Formula	System	Functional	Remark	Activation energy from the adsorbed state [eV]
bare TiN(100) slab	reaction [C5H9O2]* + Ru(EtCp)2 → EtCp* + [C5H9O2]Ru(EtCp)* (Ru(EtCp)2 = bis(ethylcyclopentadienyl)ruthenium) at a full inhibitor layer of pivalic acid (bound by tBuCOOH → C5H9O2* + ½ H2; 3.9 per nm²), less one molecule per cell,, 1.78 nm² supercell	optB88-vdW//r2SCAN+rVV10	not checked against measurements; a lower path may exist; a structure isn't fully relaxed; from a constrained structure, not a true saddle; its electronic state is in doubt	7.46